Calculated properties

With SevenNet-0 (machine-learned potential), we obtain for VZr2Si2 [P4/mbm] a bulk modulus of 150 GPa.
With r2SCAN+D4, we obtain for Ga2CdO4 [P-42m] an energy of formation of -1.78 eV per atom. Experimentally, Ga2CdO4 (cubic) has a formation enthalpy of -1355.6 kJ/mol (298 K).
Calculations on Ga2Ru3Ta [P4/mmm] with HSE06 hybrid DFT (remark: doubtful) yield a density of states within about 0.2 eV of the Fermi level of 0.235 states/eV per atom.
With HSE06 hybrid DFT, we obtain for CdMnCl2 [C2/m] (remark: doubtful: it relaxed to a cell whose proportions differ from the given one's by over 8%) a volume of 30.8 Å³ per atom.
Calculations on ScPdIn2 [P4/mmm] with vdW-DF3-opt1 yield a theoretical band gap of 0.00 eV.
Calculations on ordered Li2Sn0.5Si0.5S3 [Cm] with GW (G0W0 from r2SCAN) yield a theoretical band gap of 4.35 eV.
With HSE06 hybrid DFT, we obtain for AlHgSbTe [R3m] a theoretical smallest direct gap of 0.876 eV.
Calculations on chalcopyrite FeAgSe2 [I-42d] with HSEsol yield a theoretical band gap of 1.57 eV. As measured, it has a band gap of 0.23 eV (chalcopyrite).
Calculations on WSrCd2O6 [C2/m] with r2SCAN meta-GGA yield a mean electron mass of 0.65 electron masses.
With GGA-PBEsol, we obtain for CdInAsTe [R3m] an energy of formation of -0.26 eV per atom.
Calculations on MgLiRbCl4 [I4mm] with PET-OMat-S (machine-learned potential) yield a lowest optical phonon at the zone centre (negative if imaginary) of -165.0 cm⁻¹.
Calculations on GaB2P3 [P3m1] with HSE06 hybrid DFT yield an energy of formation of -0.24 eV per atom.
With r2SCAN meta-GGA, we obtain for TlSbF4 [C2] (on the lattice of TlAsF4) a static permittivity of 9.7.
With GGA-PBEsol, we obtain for Ta2NbC2 [R-3m] (with the lattice vectors of NbV2C2) a lowest optical phonon at the zone centre (negative if imaginary) of 136.6 cm⁻¹.
With GGA-PBEsol, we obtain for La4O [Pm-3m] (remark: without LO-TO splitting) a top optical phonon of 286 cm⁻¹.
With GGA-PBEsol, we obtain for Ba7SrO8 [P-6m2] an energy of formation of -2.64 eV per atom.